two-atom system of uncharged Be and Sb in free space, lowest electronic state found, relative to the separated-atom limit by scalar-relativistic MP2 (remark: not checked against measurements) => interaction energy (0.4 Å apart) 832.7 eV, interaction energy (0.45 Å apart) 619.4 eV, interaction energy (0.5 Å apart) 472.5 eV, interaction energy (0.6 Å apart) 280.7 eV, interaction energy (0.7 Å apart) 168.6 eV, interaction energy (0.8 Å apart) 104.1 eV
two-atom system of uncharged Ca and La in free space, lowest electronic state found, relative to the separated-atom limit by scalar-relativistic ωB97M-V (remark: not checked against measurements) => interaction energy (1.2 Å apart) 82.15 eV, interaction energy (1.3 Å apart) 57.09 eV, interaction energy (1.4 Å apart) 40.53 eV, interaction energy (1.5 Å apart) 28.64 eV, interaction energy (1.6 Å apart) 20.27 eV, interaction energy (1.8 Å apart) 10.03 eV
two-atom system of uncharged H and N in free space, lowest electronic state found, relative to the separated-atom limit by scalar-relativistic r2SCAN (remark: not checked against measurements) => interaction energy (0.25 Å apart) 140.1 eV, interaction energy (0.3 Å apart) 94.63 eV, interaction energy (0.35 Å apart) 64.51 eV, interaction energy (0.4 Å apart) 43.97 eV, interaction energy (0.45 Å apart) 29.70 eV, interaction energy (0.5 Å apart) 19.66 eV
two-atom system of uncharged Zn and Hg in free space, lowest electronic state found, relative to the separated-atom limit by scalar-relativistic ωB97M-V (remark: not checked against measurements) => interaction energy (0.35 Å apart) 8357.5 eV, interaction energy (0.4 Å apart) 5718.5 eV, interaction energy (0.45 Å apart) 4042.3 eV, interaction energy (0.5 Å apart) 2906.3 eV, interaction energy (0.6 Å apart) 1529.8 eV, interaction energy (0.7 Å apart) 851.6 eV
two-atom system of uncharged Be and Te in free space, lowest electronic state found, relative to the separated-atom limit by scalar-relativistic Hartree-Fock (remark: not checked against measurements) => interaction energy (1.5 Å apart) 5.572 eV, interaction energy (1.6 Å apart) 2.974 eV, interaction energy (1.8 Å apart) 0.195 eV, interaction energy (2 Å apart) -0.841 eV
two-atom system of uncharged Li and Nb in free space, lowest electronic state found, relative to the separated-atom limit by scalar-relativistic LDA (remark: not checked against measurements) => interaction energy (0.8 Å apart) 65.22 eV, interaction energy (0.9 Å apart) 41.20 eV, interaction energy (1 Å apart) 25.87 eV, interaction energy (1.1 Å apart) 16.13 eV, interaction energy (1.2 Å apart) 10.05 eV, interaction energy (1.3 Å apart) 6.338 eV
two-atom system of uncharged Ca and Cu in free space, lowest electronic state found, relative to the separated-atom limit by scalar-relativistic r2SCAN (remark: not checked against measurements) => interaction energy (0.2 Å apart) 10786.0 eV, interaction energy (0.25 Å apart) 6602.8 eV, interaction energy (0.3 Å apart) 4238.2 eV, interaction energy (0.35 Å apart) 2860.6 eV, interaction energy (0.4 Å apart) 2024.3 eV, interaction energy (0.45 Å apart) 1481.0 eV
two-atom system of uncharged Rb and W in free space, lowest electronic state found, relative to the separated-atom limit by scalar-relativistic ωB97M-V (remark: not checked against measurements) => interaction energy (0.8 Å apart) 574.0 eV, interaction energy (0.9 Å apart) 357.7 eV, interaction energy (1 Å apart) 227.6 eV
two-atom system of uncharged P and Os in free space, lowest electronic state found, relative to the separated-atom limit by scalar-relativistic MP2 (remark: not checked against measurements; lacks spin-orbit coupling, which matters here) => interaction energy (0.9 Å apart) 195.0 eV, interaction energy (1 Å apart) 119.9 eV, interaction energy (1.1 Å apart) 73.02 eV, interaction energy (1.2 Å apart) 44.27 eV, interaction energy (1.3 Å apart) 26.22 eV, interaction energy (1.4 Å apart) 14.04 eV
two-atom system of uncharged Al and Zn in free space, lowest electronic state found, relative to the separated-atom limit by scalar-relativistic ωB97M-V (remark: not checked against measurements) => interaction energy (0.2 Å apart) 7450.3 eV, interaction energy (0.25 Å apart) 4716.9 eV, interaction energy (0.3 Å apart) 3082.7 eV, interaction energy (0.35 Å apart) 2089.8 eV, interaction energy (0.4 Å apart) 1457.6 eV, interaction energy (0.45 Å apart) 1044.9 eV
two-atom system of uncharged Co and Xe in free space, lowest electronic state found, relative to the separated-atom limit by scalar-relativistic ωB97M-V (remark: not checked against measurements) => interaction energy (0.7 Å apart) 683.4 eV, interaction energy (0.8 Å apart) 421.1 eV, interaction energy (0.9 Å apart) 259.4 eV, interaction energy (1 Å apart) 160.0 eV, interaction energy (1.1 Å apart) 101.4 eV, interaction energy (1.2 Å apart) 66.58 eV
two-atom system of uncharged K and Ru in free space, lowest electronic state found, relative to the separated-atom limit by scalar-relativistic Hartree-Fock (remark: not checked against measurements) => interaction energy (0.25 Å apart) 8857.4 eV, interaction energy (0.3 Å apart) 5892.8 eV, interaction energy (0.35 Å apart) 4054.7 eV, interaction energy (0.4 Å apart) 2813.1 eV, interaction energy (0.45 Å apart) 2020.4 eV, interaction energy (0.5 Å apart) 1492.1 eV
two-atom system of uncharged Li and Pd in free space, lowest electronic state found, relative to the separated-atom limit by scalar-relativistic CCSD(T) (remark: not checked against measurements) => interaction energy (0.8 Å apart) 62.11 eV, interaction energy (0.9 Å apart) 37.73 eV, interaction energy (1 Å apart) 22.80 eV, interaction energy (1.1 Å apart) 13.72 eV, interaction energy (1.2 Å apart) 8.192 eV, interaction energy (1.3 Å apart) 4.788 eV
an isolated pair of neutral He and Mo atoms, lowest electronic state found, relative to the separate atoms by scalar-relativistic r2SCAN (remark: not checked against measurements) => interaction energy (0.3 Å apart) 763.8 eV, interaction energy (0.35 Å apart) 545.2 eV, interaction energy (0.4 Å apart) 394.3 eV, interaction energy (0.45 Å apart) 288.3 eV, interaction energy (0.5 Å apart) 213.4 eV, interaction energy (0.6 Å apart) 122.1 eV
two-atom system of uncharged B and Mg in free space, lowest electronic state found, relative to the separated-atom limit by scalar-relativistic ωB97M-V (remark: not checked against measurements) => interaction energy (0.3 Å apart) 691.5 eV, interaction energy (0.35 Å apart) 496.9 eV, interaction energy (0.4 Å apart) 360.9 eV, interaction energy (0.45 Å apart) 265.0 eV, interaction energy (0.5 Å apart) 197.1 eV, interaction energy (0.6 Å apart) 114.1 eV
two-atom system of uncharged Pd and Ir in free space, lowest electronic state found, relative to the separated-atom limit by scalar-relativistic r2SCAN (remark: not checked against measurements; lacks spin-orbit coupling, which matters here) => interaction energy (1.8 Å apart) 2.519 eV, interaction energy (2 Å apart) -1.177 eV, interaction energy (2.2 Å apart) -2.497 eV
two-atom system of uncharged Cr and Pd in free space, lowest electronic state found, relative to the separated-atom limit by scalar-relativistic MP2 (remark: not checked against measurements) => interaction energy (0.7 Å apart) 549.1 eV, interaction energy (0.8 Å apart) 314.0 eV, interaction energy (0.9 Å apart) 186.8 eV, interaction energy (1 Å apart) 113.9 eV, interaction energy (1.1 Å apart) 69.85 eV, interaction energy (1.2 Å apart) 42.11 eV
an isolated pair of neutral Ar and In atoms, lowest electronic state found, relative to the separate atoms by scalar-relativistic MP2 (remark: not checked against measurements) => interaction energy (2.2 Å apart) 1.963 eV, interaction energy (2.4 Å apart) 0.994 eV, interaction energy (2.6 Å apart) 0.484 eV, interaction energy (2.8 Å apart) 0.216 eV, interaction energy (3 Å apart) 0.078 eV, interaction energy (3.25 Å apart) 0.000 eV
two-atom system of uncharged Ag and I in free space, lowest electronic state found, relative to the separated-atom limit by scalar-relativistic r2SCAN (remark: not checked against measurements) => interaction energy (2.4 Å apart) -2.577 eV
pair of neutral Bi atoms in vacuum, lowest electronic state found, relative to the separated-atom limit by scalar-relativistic Hartree-Fock (remark: not checked against measurements) => interaction energy (0.45 Å apart) 8779.1 eV, interaction energy (0.5 Å apart) 6197.9 eV, interaction energy (0.6 Å apart) 3368.4 eV, interaction energy (0.7 Å apart) 1965.6 eV, interaction energy (0.8 Å apart) 1195.5 eV, interaction energy (0.9 Å apart) 750.0 eV
two-atom system of uncharged Cl and Y in free space, lowest electronic state found, relative to the separated-atom limit by scalar-relativistic MP2 (remark: not checked against measurements) => interaction energy (0.7 Å apart) 448.4 eV, interaction energy (0.8 Å apart) 293.4 eV, interaction energy (0.9 Å apart) 193.5 eV, interaction energy (1 Å apart) 127.2 eV, interaction energy (1.2 Å apart) 56.18 eV, interaction energy (1.3 Å apart) 37.22 eV
an isolated pair of neutral Cl and I atoms, lowest electronic state found, relative to the separate atoms by scalar-relativistic PBE0 (remark: not checked against measurements) => interaction energy (1.2 Å apart) 75.05 eV, interaction energy (1.3 Å apart) 49.37 eV, interaction energy (1.4 Å apart) 31.58 eV, interaction energy (1.5 Å apart) 19.47 eV, interaction energy (1.6 Å apart) 11.34 eV, interaction energy (1.8 Å apart) 2.458 eV
two-atom system of uncharged Si and Ga in free space, lowest electronic state found, relative to the separated-atom limit by scalar-relativistic MP2 (remark: not checked against measurements; less sure, as one determinant describes the pair poorly) => interaction energy (0.6 Å apart) 497.3 eV
two-atom system of uncharged C and F in free space, lowest electronic state found, relative to the separated-atom limit by scalar-relativistic CCSD(T) (remark: not checked against measurements) => interaction energy (0.25 Å apart) 840.2 eV, interaction energy (0.3 Å apart) 584.2 eV, interaction energy (0.35 Å apart) 421.9 eV, interaction energy (0.4 Å apart) 302.2 eV, interaction energy (0.45 Å apart) 214.6 eV, interaction energy (0.5 Å apart) 151.2 eV